Brittle cleavage along a (111) sheet of Ta solutes occupying Al lattice sites in aluminum (Al) (Fm-3m, cubic) (3.63 Ta atoms/nm² (1 per 4 primitive surface cells), charge-neutral supercell, cleaved between atomic layers 2.30 Å apart) was studied in r²SCAN (remark: this method missed its lab check), where its relaxed ΔW_sep per Ta atom (bulk-to-surface E_seg, negative if embrittling) equals 0.39 eV and its relative shift of the relaxed separation work from the pure-crystal value equals 12.0 %.